First-principles data

Q: What does PBE0-D3(BJ)//ωB97X-D3(BJ) give for the reactant complex of the gas-phase ligand exchange NbBr5 + Al(CH3)3 → Nb(CH3)Br4 + Al(CH3)2Br (singlet) (remark: not checked against measurements)?
A: The ΔH(298 K) relative to separated reactants is -30.5 kJ mol⁻¹.

Task: estimate the LAK with a full core hole on r2SCAN geometries result for an O atom (neighbours Ga at 1.87 Å (which has 4 O), In at 2.12 Å (5 O), In at 2.15 Å (5 O)) in amorphous indium gallium zinc oxide with an atomic ratio of In:Ga:Zn = 2:2:1 (non-defective cell, melt-quench realization 2, spectrum broadened by 1 eV, photon energies calibrated using the experimental ZnO peak) (remark: such values missed their lab check; a learned potential made the glass).
Answer: photon energy at which the O K-edge absorption cross section first reaches 0.25 Mb 531.59 eV, centroid energy of the O K-edge absorption spectrum between 528 and 548 eV 538.51 eV, O K-edge XANES peak energy (peak 1 of 4) 533.2 eV, O K-edge absorption peak energy (2nd of 4 peaks) 536.6 eV, E_peak (O K-edge absorption, peak 3 of 4) 538.9 eV and O K-edge NEXAFS peak position (4th of 4) 545.0 eV

Task: estimate the DD-RSH-CAM result for substitutional copper on the aluminum site (Cu_Al) in normal spinel Al2MgO4 (remark: the carriers may be the host's own; a charge may not be stable; this method missed its lab check).
Answer: highest stable charge state 2 e

Task: estimate the ωB97M-V/SMD//B3LYP-D4 with no outer waters result for [MoO2F(OH)3]3- (solvent: water) (distorted octahedral, S = 1/2).
Answer: IAO charge on Mo 1.72 e, net charge on the F ligand from IAO population analysis -0.78 e, mean IAO charge per oxido ligand -0.94 e, mean IAO partial charge on the OH ligands -0.69 e, IAO partial charge of the most positively charged hydrogen atom 0.357 e and integrated spin density on Mo 0.84

Task: estimate the LAK on r2SCAN geometries result for an In atom (with a share of the trapped electrons; neighbours O at 2.08, 2.11, 2.19 and 2.45 Å; nearest metal In at 2.73 Å; 3.54 Å from the defect) at interstitial H (charge -1; as a hydroxyl; nearest metals In at 2.6 Å, In at 2.7 Å, In at 2.8 Å, In at 2.9 Å and In at 3.0 Å) in glassy In2O3 (remark: such values missed their lab check, which had only other elements; a learned potential made the glass; metals trap two of the electrons, and in HSE06 such forms are almost never as stable as charge +1; includes a lasting rearrangement of the glass).
Answer: ¹¹⁵In quadrupole coupling C_Q (eQV_zz/h) -305 MHz and electric field gradient asymmetry parameter 0.44

Q: What does CCSD(T)//ωB97X-D3(BJ) give for the gas-phase ion-pair formation e⁻ + SH(NEtMe) → S(NEtMe)⁺ + H⁻ + e⁻ (remark: not checked against measurements)?
A: The thermodynamic threshold (T = 0 K) is 9.71 eV.

Q: What does r2SCAN with half a core hole give for an O atom (neighbours Ga at 1.79 Å (which has 4 O), In at 2.08 Å (5 O), In at 2.12 Å (6 O)) in amorphous In-Ga-O with In:Ga = 3:1 (non-defective cell, melt-quench realization 2, spectrum broadened by 1 eV, photon energies calibrated using the experimental ZnO peak) (remark: such values missed their lab check; a learned potential made the glass)?
A: The photon energy at which the O K-edge absorption cross section first reaches 0.25 Mb is 532.10 eV, the centroid energy of the O K-edge absorption spectrum between 528 and 548 eV is 538.91 eV, the O K-edge XANES peak energy (peak 1 of 2) is 534.2 eV and the O K-edge absorption peak energy (2nd of 2 peaks) is 537.4 eV.

Q: What does r2SCAN on r2SCAN+rVV10 geometries give for a surface Ru atom (bonded to 6 Al and 4 Ru, and to C of the adsorbate; level with the adsorbate-free surface's top heavy atom; one of 2 alike) beside reacted CF (split into C (on Al and Ru) and F (on Al and Ru)) on clean (110) surface of RuAl (adsorbate coverage of 1.00 per nm²) (remark: other products may be lower)?
A: The Bader atomic charge q(Ru) in the electronic ground state is -1.27 e and the net Bader charge of the core-ionized ruthenium atom, core-hole charge included is -1.25 e.

Task: estimate the HISS + transition-state theory with r2SCAN prefactors result for oxygen vacancy (V_O) in amorphous indium zinc oxide with In:Zn = 1:5 (150-atom supercell, sample 1) (remark: a learned potential made the glass; not checked against measurements; the highest saddle's energy is only estimated; corrected for the glass's own relaxation).
Answer: common logarithm of the defect's effective diffusion coefficient in cm² s⁻¹, 100 °C, E_F = E_C, trapping at charge 0 included -21.7, common logarithm of the defect's effective diffusion coefficient in cm² s⁻¹, 200 °C, E_F = E_C, trapping at charge 0 included -17.4, common logarithm of the defect's effective diffusion coefficient in cm² s⁻¹, 300 °C, E_F = E_C, trapping at charge 0 included -14.5 and common logarithm of the defect's effective diffusion coefficient in cm² s⁻¹, 400 °C, E_F = E_C, trapping at charge 0 included -12.4

Task: estimate the ωB97M-V//ωB97X-D3(BJ) result for the dissociative (e,2e) reaction of gas-phase HNCO leading to neutral HNC and the O⁺ ion (parent molecule: isocyanic acid) (remark: unsure, as CCSD(T) disagrees).
Answer: thermodynamic threshold (T = 0 K) 19.53 eV

Task: estimate the HISS result for a Ge vacancy close to the interface of a Si0.5Ge0.5 epilayer pseudomorphically strained to Si(001) (0.7 Å into the Si0.5Ge0.5 from interface 1, at a site bonded to 1 Ge + 3 Si, Fermi level at the VBM of Si0.5Ge0.5, against Ge) (remark: one site in one model; includes a wider rearrangement of the stack; not checked against measurements).
Answer: E_form(q = -2) 5.20 eV

Q: What does RPBE//r2SCAN+rVV10 give for the reaction toluidine → C7H8N* + H* (by N-H scission; toluidine = p-toluidine) on bare Ru(0001) (1.01 nm² cell) (remark: not checked against measurements)?
A: The energy change from isolated reactants to adsorbed products, surface annealed is -0.75 eV.

Q: What does PBEsol on rescaled r2SCAN geometries give for an isolated 0.86 nm thick (0001) slab of Os in P6_3/mmc (thickness of 4 atomic planes) (remark: not checked against measurements)?
A: The E − E_bulk per atom at 0 K is 0.685 eV/atom and the excess energy normalized by the nominal surface area at 0 K is 3.40 J/m².

Q: What does B2GP-PLYP-D3(BJ)//ωB97X-D3(BJ) give for the gas-phase dissociative ionization e⁻ + WF5(OEt) → WF5⁺ + OEt + 2 e⁻ (remark: not checked against measurements; a structure keeps a stray imaginary mode)?
A: The thermodynamic threshold (T = 0 K) is 13.10 eV.

Q: What does HSE06+D3(BJ)//r2SCAN+rVV10 give for Ti_4 on clean MgO(100) (most stable cluster geometry obtained, surface reaction not included) (remark: the same calculation in r2SCAN+rVV10 missed its lab check)?
A: The E_b/n relative to isolated adatoms (positive = attractive) is 0.97 eV, the average binding energy per atom of the supported cluster, free-atom reference (positive = bound) is 2.74 eV and the splitting energy into 2-atom + 2-atom adsorbed clusters is 2.68 eV.

Task: estimate the scalar-relativistic PBE0 result for the isolated neutral B–Mo diatomic system (b = 0 trajectory on the lowest electronic state found, as a function of relative translational energy) (remark: not checked against measurements).
Answer: minimum approach distance at an energy of 1000 eV 0.3789 Å and minimum approach distance at an energy of 3000 eV 0.2359 Å

Task: estimate the r2SCAN+rVV10 result for initially bare wurtzite ZnO(10-10), after adsorbing 11.9 H per nm² (1.34 nm² cell).
Answer: broken backbonds per supercell 0.0

Task: estimate the r²SCAN result for the twin boundary on (10-14) in WC-type MoP (remark: a lower structure may exist).
Answer: r_void,max (void center to nearest nucleus) 2.26 Å

Task: estimate the r2SCAN + spin-orbit coupling result for AlB2-type Ga2Ba in P6/mmm (r2SCAN-relaxed structure).
Answer: ballistic conductance per unit area across the (0001) plane 0.130 ×10¹⁵ S/m², ballistic conductance per unit area across the (10-10) plane 0.329 ×10¹⁵ S/m², ballistic conductance per unit area across the (11-20) plane 0.325 ×10¹⁵ S/m² and ballistic conductance per unit area across the (10-11) plane 0.285 ×10¹⁵ S/m²

Task: estimate the rev-vdW-DF2 result for an adlayer of atomic N on Ir(211) (1.09 nm² cell) (remark: the surface itself rearranges; at best metastable in rev-vdW-DF2).
Answer: φ (coverage 19.2 nm⁻²) 6.11 eV and average Bader charge per adsorbate at a coverage of 19.2 nm⁻² -0.74 e

Task: estimate the GGA-PBEsol result for a 4-atom iridium cluster on the bare (001) face of β-Mo2N (most stable cluster geometry obtained, surface reaction not included) (remark: the same calculation in r2SCAN+rVV10 missed its lab check; rests on an intact structure that is metastable against reacting with the surface).
Answer: E_b/n relative to isolated adatoms (positive = attractive) 0.15 eV, binding energy of one atom to the rest of the adsorbed cluster, relative to an isolated adatom (positive if bound) 0.56 eV, E/atom above the bulk metal 1.02 eV, average binding energy per atom of the supported cluster, free-atom reference (positive = bound) 7.36 eV and splitting energy into 2-atom + 2-atom adsorbed clusters 1.92 eV

Q: What does HSE06 (partly with r2SCAN force constants) + T-matrix and Boltzmann transport give for the C vacancy in diamond (C) (charge +2, defect conc. 1E20 cm-3, w/o free-carrier scattering) (remark: the same calculation in r2SCAN missed its lab check on dopants that give free carriers; from a small supercell, whose images affect the defect strongly; a lower structure may have been missed; this charge state may not be the stable one)?
A: The defect contribution to the mean phonon scattering rate at 4 THz is 0.66 ns⁻¹, the defect contribution to the mean phonon scattering rate at 6 THz is 3.7 ns⁻¹, the defect contribution to the mean phonon scattering rate at 8 THz is 14 ns⁻¹, the defect contribution to the mean phonon scattering rate at 12 THz is 120 ns⁻¹, the defect contribution to the mean phonon scattering rate at 16 THz is 230 ns⁻¹ and the defect contribution to the mean phonon scattering rate at 24 THz is 140 ns⁻¹.

Task: estimate the rev-vdW-DF2 result for the reaction Sc(cyclo[CCHCHCHCH])* → Sc* + cyclo[CCHCHCHCH]* on Al/Sc-terminated Al3Sc(111) precovered with 10.3 N per nm² (1.16 nm² surface supercell) (remark: this method puts whole depositions too far uphill; the surface itself rearranges; the layer rearranges into a higher form than its reference, and a lower one may exist; may include a further rebuilding of the surface).
Answer: ΔE_r (each adsorbed species calculated separately) -0.15 eV

Task: estimate the ωB97M-V//ωB97X-D3(BJ) result for the dissociative (e,2e) reaction of gas-phase FNO leading to neutral NF and the O⁺ ion (remark: not checked against measurements).
Answer: thermodynamic threshold (T = 0 K) 19.57 eV